| Compound | Symmetry | Case | Method | Remark | Isotropic hyperfine interaction with the ²⁹Si nucleus [MHz] | A_dip(²⁹Si) (A∥ = A_iso + 2A_dip) [MHz] |
|---|---|---|---|---|---|---|
| diamond cubic Si | Fd-3m, no. 227 | N_i-O_i, charge 0, spin 1/2, about Cs symmetry, nucleus: Si with 4 Si at 2.37 to 2.43 Å, 3.3 Å from the atom with the most spin | DD-PBE0 on HSE06 geometries | this charge is never the stable one; the isotropic part lacks core polarization | -56.2 | 2.41 |